{"compound": "isolated slab with 10 metal-atom layers built from bulk ferroelectric Pca21 ZrO₂ in the (111) orientation", "system": "polar axis c, with 1 × (OH⁻ added on the positive face and H⁺ added on the negative face) per 46 Å² cell", "method": "r²SCAN+rVV10", "remark": "not checked against measurements", "average net cation charge from Bader analysis in cation layer 7, counted from the face with positive bound charge [e]": 2.68, "average net cation charge from Bader analysis in cation layer 8, counted from the face with positive bound charge [e]": 2.68, "average net cation charge from Bader analysis in cation layer 9, counted from the face with positive bound charge [e]": 2.68, "average net cation charge from Bader analysis in cation layer 10, counted from the face with positive bound charge [e]": 2.65}
{"compound": "free-standing (112) slab of tetragonal (P42/nmc) Hf₀.₅Zr₀.₅O₂ with 8 cation layers", "system": "indexed on a 3.6 × 3.6 × 5.2 Å cell, Hf and Zr in alternate planes, with 1 H2O taken up on each face per 37 Å² cell", "method": "r²SCAN+rVV10", "remark": "not checked against measurements; it may have no barrier to the lower form; sensitive to the arrangement of H; only metastable", "avg. cation Bader charge, cation layer no. 7 from higher-vacuum-level surface [e]": 2.65, "avg. cation Bader charge, cation layer no. 8 from higher-vacuum-level surface [e]": 2.64}
{"compound": "isolated slab with 8 metal-atom layers built from bulk ferroelectric Pca21 HfO₂ in the (101) orientation", "system": "polar axis c, with 4 H2O taken up on each face per 36 Å² cell", "method": "r²SCAN+rVV10", "remark": "not checked against measurements; it may have no barrier to the lower form; only metastable", "average net cation charge from Bader analysis in cation layer 7, counted from the face with positive bound charge [e]": 2.67, "average net cation charge from Bader analysis in cation layer 8, counted from the face with positive bound charge [e]": 2.69}